We ran r²SCAN ΔSCF on a boron-on-nitrogen antisite next to carbon incorporated on the nitrogen sublattice (B_N–C_N) in hexagonal boron nitride (at the measured lattice, charge +3, atom: B with 1 C at 1.54 Å, 2 N at 1.54 to 1.57 Å and 1 B at 1.93 Å, part of the defect) (remark: such values missed their lab check, which had only other elements) and found that its ΔE_B(B 1s) relative to the perfect crystal is 4.07 eV, its B 1s BE shift due to initial-state effects, relative to the perfect lattice is 4.98 eV and its core-hole screening component of the boron 1s XPS chemical shift vs. the defect-free crystal is -0.91 eV.